optPBE-vdW run on In5GaP5As [P3m1, No. 156], Ge_P (site 4 of 5), 1 out of 20 (remark: doubtful: the moment doesn't fit the electron count, so bands are partly filled on this k-mesh) finished: net spin moment of the cell = 0.556 μB, largest spin moment on one atom = 0.094 μB
SCAN run on FePtSb6 [C2/m, No. 12], Ir_Pt, 1 out of 4 (remark: doubtful: the moment doesn't fit the electron count, so bands are partly filled on this k-mesh) finished: net spin moment of the cell = 0.750 μB, largest spin moment on one atom = 1.092 μB
r²SCAN run on cubic calcium fluoride, Nb_Ca, 1 out of 8 finished: net spin moment of the cell = 1 μB, largest spin moment on one atom = 0.694 μB
r2SCAN+D3(BJ)-ATM run on TiSi3C4 [Amm2, No. 38], substitutional vanadium impurity at the Ti site, 1 out of 6 finished: net spin moment of the cell = 1 μB, largest spin moment on one atom = 0.758 μB
r²SCAN run on AgAl3As2Se2 [P-4m2], P substituting for Se, 1 in 8 (remark: doubtful) finished: net spin moment of the cell = 0.328 μB, largest spin moment on one atom = 0.047 μB
r²SCAN run on Pb2SnSTe2 [P3m1, No. 156], Br_Te (next to 6 Pb), 1 out of 8 (remark: doubtful) finished: net spin moment of the cell = 0.000 μB, largest spin moment on one atom = 0.000 μB
TASK run on weberite-type Na2Te2O7, N_O (3-fold site), 1 out of 28 finished: net spin moment of the cell = 1.002 μB, largest spin moment on one atom = 0.643 μB
GGA-PBEsol run on NaO [P63/mmc], neutral Cu interstitial, 32-atom cell finished: net spin moment of the cell = 1 μB, largest spin moment on one atom = 0.192 μB
MS-PBEl run on clinopyroxene magnesium metagermanate [C2/c, No. 15], Mo_Mg (site 2 of 2), 25% Mo-doped (remark: doubtful: the moment doesn't fit the electron count, so bands are partly filled on this k-mesh) finished: net spin moment of the cell = 2.939 μB, largest spin moment on one atom = 2.482 μB
GGA-PBEsol run on MoInO4 [P21/c, No. 14], N_O (site 1 of 4), 1 out of 32 finished: net spin moment of the cell = 7 μB, largest spin moment on one atom = 0.606 μB
r²SCAN run on LiLa2FeO6 [R-3], P substituting for Li, 1 in 4 (remark: not the ground state) finished: net spin moment of the cell = 14 μB, largest spin moment on one atom = 3.120 μB
HSE run on edgarite (Nb3FeS6) [P6322, No. 182], V_Nb⁰ (site 1 of 2), 40-atom host supercell finished: net spin moment of the cell = 17.25 μB, largest spin moment on one atom = 3.697 μB